DFT results

When tetragonal Ag5AlS4 (No. 82) is calculated with r2SCAN, the net magnetization is 0.0 Bohr magnetons per atom. When cubic Ni3Sn (No. 225) is calculated with r2SCAN, the net magnetization is 0.0 Bohr magnetons per atom. We ran HSE06 on monoclinic Sr7Ag7CuCd(AsO4)8 (No. 8) and found that its net magnetization is 0.0 Bohr magnetons per atom. We ran r2SCAN on orthorhombic Y3Ni7B2 (No. 65) and found that its net magnetization is 0.0 Bohr magnetons per atom. When MgZn2Se3 (Cmc21) is calculated with HSEsol, the net magnetization is 0.0 Bohr magnetons per atom. We ran r2SCAN on rhombohedral Y12ScMg45 (No. 160) (remark: the magnetic order is undecided) and found that its net magnetization is 0.0 Bohr magnetons per atom. We ran r2SCAN on Ba4Nb12O19 (I4/mmm) and found that its net magnetization is 0.0 Bohr magnetons per atom. When rhombohedral GeSb2Se4 (No. 160) is calculated with r2SCAN+D4, the net magnetization is 0.0 Bohr magnetons per atom. When tetragonal RbScO2 (No. 122) is calculated with r2SCAN, the net magnetization is 0.0 Bohr magnetons per atom. When rhombohedral MoSi2N4 (No. 160) is calculated with r2SCAN+rVV10, the net magnetization is 0.0 Bohr magnetons per atom. When orthorhombic CoPd (No. 63) is calculated with r2SCAN, the net magnetization is 1.2 Bohr magnetons per atom. When CoPd (phase not stated) is measured, the saturation moment per atom is 1.16 μB. When orthorhombic VFe3B4 (No. 25) is calculated with r2SCAN, the net magnetization is 0.8 Bohr magnetons per atom. When rhombohedral Ti3C2Bi2 (No. 166) is calculated with r2SCAN+rVV10, the net magnetization is 0.0 Bohr magnetons per atom. When monoclinic La5BiTi6Sb6O36 (No. 5) is calculated with HSE06, the net magnetization is 0.0 Bohr magnetons per atom. We ran r2SCAN on orthorhombic LuNiSi2 (No. 63) and found that its net magnetization is 0.0 Bohr magnetons per atom. We ran r2SCAN on monoclinic Pr3AsO6 (No. 9) (remark: 4f moments left out) and found that its net magnetization is 0.0 Bohr magnetons per atom. We ran r2SCAN on tetragonal Pt12Si5P (No. 123) and found that its net magnetization is 0.0 Bohr magnetons per atom. When triclinic BaVO3 (No. 1) is calculated with r2SCAN+U, the net magnetization is 0.0 Bohr magnetons per atom. When rhombohedral Lu2ZnSe4 (No. 166) is calculated with r2SCAN, the net magnetization is 0.0 Bohr magnetons per atom. We ran r2SCAN on cubic ordered In0.75Ga1.25O3 (No. 230) and found that its net magnetization is 0.0 Bohr magnetons per atom. When rhombohedral Na2Li4Ti3Cl18 (No. 148) is calculated with r2SCAN+rVV10, the net magnetization is 0.0 Bohr magnetons per atom. When LiTa3O3 (Pm-3m) is calculated with r2SCAN, the net magnetization is 0.0 Bohr magnetons per atom. When hexagonal CaIr (No. 194) is calculated with r2SCAN, the net magnetization is 0.0 Bohr magnetons per atom. When BiSbO3 (P21/c) is calculated with r2SCAN, the net magnetization is 0.0 Bohr magnetons per atom. We ran r2SCAN on hexagonal Li2PtGa (No. 194) and found that its net magnetization is 0.0 Bohr magnetons per atom. When rhombohedral Mg2V5B12 (No. 166) is calculated with r2SCAN, the net magnetization is 0.0 Bohr magnetons per atom. When tetragonal Sr2MnSbO6 (No. 87) is calculated with r2SCAN+U, the net magnetization is 0.4 Bohr magnetons per atom. We ran PBEsol on monoclinic SrBiO3 (No. 14) and found that its net magnetization is 0.0 Bohr magnetons per atom. We ran HSE06 on monoclinic TlInS2 (No. 15) and found that its net magnetization is 0.0 Bohr magnetons per atom. We ran HSEsol on Sr8AgIn14SbSe16S16 (Pm) and found that its net magnetization is 0.0 Bohr magnetons per atom. When tetragonal KAlTe2 (No. 140) is calculated with HSE06, the net magnetization is 0.0 Bohr magnetons per atom. When Cu6Cd6Al5GeS18 (Pm) is calculated with r2SCANh, the net magnetization is 0.0 Bohr magnetons per atom.